DFT results

With r2SCAN meta-GGA, we obtain for FeB (Cmcm) (+2.4% biaxial strain in the (001) plane, other dimensions held) (remark: without LO-TO splitting) a maximum zone-center phonon frequency (no LO-TO splitting) of 799 cm^-1.
Calculations on In2SbS (P4/mmm) with HISS (remark: doubtful: the k-mesh, or the interpolation on it, may be too coarse; without LO-TO splitting) yield a maximum zone-center phonon frequency (no LO-TO splitting) of 177 cm^-1.